Simulation summary

Formula, Symmetry, System, Theory, Remark, Result
ZnPtCrO3, P3m1, -, r2SCAN+U, the magnetic order is undecided, net spin moment 0.00 μ_B/atom
Be19B2C9, P63mc, -, "r2SCAN, quasi-harmonic to first order", -, "direction-averaged linear expansion coefficient α_L(300 K) computed with the r2SCAN functional 7.1 ppm/K; mean linear CTE (300–1000 K, r2SCAN) 10.9 ppm/K; Grüneisen γ (300 K, r²SCAN) 1.32; r2SCAN thermal pressure coefficient at 300 K 4.16 MPa/K"
yttrium monocarbide, Pccn, -, r2SCAN+rVV10, -, formation energy from the elements -0.44 eV/atom
YCo2Cu3, Pmma, "double counting: fixed, bands: r2scan, kelvin: 600", r2SCAN+DMFT at 600 K with a fixed double counting, -, "percentage of magnetic-ion-derived states at the poorer edge of the DMFT gap E_g, reported as 0 if E_g is zero or set by a wide band 0.00 %"
Mg2Zn2SiN4, Pbca, -, DFT-r2SCAN, -, formation energy from the elements -0.76 eV/atom
ordered Mg3Sb1.5P0.5, Ia-3, (110) slab, r2SCAN+rVV10, -, surface formation energy 0.65 J/m^2
CaIrO3-type aluminium oxide, -, -, DFT-r2SCAN, -, net spin moment 0.00 μ_B/atom
Cu3VS3, P2, -, r2SCAN+rVV10, -, net spin moment 0.00 μ_B/atom
AgGaSnO2, P1, -, r2SCAN+rVV10, -, cell volume per atom 14.3 Å^3/atom
Li6SbN, Cmme, (201) surface, r2SCAN+rVV10, -, ionization potential 3.34 eV
Ni4AgZn4Al, P4/m, -, r2SCAN+rVV10, -, net spin moment 0.00 μ_B/atom
Al2GeSb2, Imm2, -, r2SCAN+rVV10, -, calculated band gap 0.66 eV
MgTi(BO3)2, R-3, -, DFT-HSE06, -, calculated band gap 4.69 eV
RhSbS3, R-3, -, vdW-DF3-opt2, -, formation energy from the elements -0.36 eV/atom
ordered In0.5Ga2.5N2, Cm, -, DFT-r2SCAN, -, formation energy from the elements -0.50 eV/atom
La3MoO6, R-3, (21-34) slab, r2SCAN+U, -, surface formation energy 1.00 J/m^2